{"formula": "InAlN2", "sg": "P3m1", "case": "Cd substituting for Al, 1 in 9", "xc": "MACE-MPA-0+D3(BJ) (machine-learned potential)", "substitution energy E_sub [eV]": 3.94}
{"formula": "CuCl", "case": "(110) film, about 9 Å thick, with F for the outermost Cl", "xc": "MS2", "theoretical energy band gap [eV]": 0.74}